Calculations on HfTi2N3 [Immm] with r²SCAN yield a DOS within ~0.4 eV of E_F of 0.390 states/eV per atom.
Calculations on Ti2WNiSi4 [Pm] with RPBE yield a DOS within ~0.4 eV of E_F of 0.423 states/eV per atom.
Calculations on P(N) (next to 3 Hf and 3 Zr) in HfZrTiN3 [P3m1] (16.7% P doping) with r²SCAN yield a DOS within ~0.4 eV of E_F of 0.345 states/eV per atom.
Calculations on neutral Cu(Ni) in NiCu [P4/nmm] (32-atom simulation cell) with PBEsol (remark: doubtful) yield a DOS within ~0.4 eV of E_F of 0.917 states/eV per atom, a spin polarization near E_F of -34.12 % and a total spin magnetic moment of the cell of 4.988 Bohr magnetons.
Calculations on Ti3W3Al2C4 [P-3m1] with PBEsol yield a DOS within ~0.4 eV of E_F of 0.352 states/eV per atom.
Calculations on neutral V(Rh) (site 3 of 3) in RhCuAl2 [Pmm2] (24-atom simulation cell) with PBEsol yield a DOS within ~0.4 eV of E_F of 0.298 states/eV per atom.
With PBEsol, we obtain for Si(As) in LaRhAs [I4_1md] (25% Si doping) a DOS within ~0.4 eV of E_F of 0.585 states/eV per atom.
With optB86b-vdW, we obtain for Se substituting for P in TiVP2Te6 [C2] (25% Se) a DOS within ~0.4 eV of E_F of 0.629 states/eV per atom, a spin polarization near E_F of 25.77 %, a total spin magnetic moment of the cell of 3.711 Bohr magnetons and a maximum spin magnetic moment on a single atom of 1.905 Bohr magnetons.